{"formula": "Al4RhCoIr", "sg": "No. 38", "xc": "WC", "remark": "doubtful: it includes the strain energy of another functional's geometry", "formation energy referenced to the Cmmm phases of IrRh2Al4 and IrCo2Al4 [meV/atom]": 5.742}